Simulation summary

- La2GeTe (R3m): r²SCAN+rVV10 electron mass (in the ab plane) 0.17 m_e, electron mass (along c) 0.41 m_e
- MnVO(PO4) (P-1): r²SCAN+U electron mass (at 18° from the normal to the ab plane) 8.4 m_e, electron mass (at 19° from [110]) 9.2 m_e
- Ba4RhSbO8 (Cmmm): r²SCAN electron mass (along c) 0.56 m_e, electron mass (along a) 0.61 m_e
- LiAlGeS4 (I-4): r²SCAN electron mass (in the ab plane) 0.97 m_e, electron mass (along c) 0.60 m_e
- C14H8N2 (P2_1/c): r²SCAN+rVV10 electron mass (at 4° from a) 2.1 m_e, electron mass (at 4° from the normal to the ab plane) 3.2 m_e, electron mass (along b) 10 m_e
- PbTa2V2O11 (R-3m): r²SCAN electron mass (in the ab plane) 1.1 m_e, electron mass (along c) 3.4 m_e
- K2LiRhBr6 (P-3m1): r²SCAN+rVV10 electron mass (in the ab plane) 0.74 m_e, electron mass (along c) 10 m_e
- DyP5 (P2_1/m): r²SCAN electron mass (at 18° from the normal to the bc plane) 0.34 m_e, electron mass (at 18° from c) 0.45 m_e, electron mass (along b) 1.1 m_e
- SrAs2O6 (P6_3/mcm): r²SCAN electron mass (in the ab plane) 0.45 m_e, electron mass (along c) 0.62 m_e
- K4Np3S8 (R-3m): r²SCAN+rVV10 electron mass (in the ab plane) 37 m_e
- CaZnOS (Pca21): r²SCAN electron mass (along b) 0.29 m_e, electron mass (along c) 0.41 m_e, electron mass (along a) 0.42 m_e
- Sr2TiF7 (P2_1/c): r²SCAN+U electron mass (at 12° from a) 48 m_e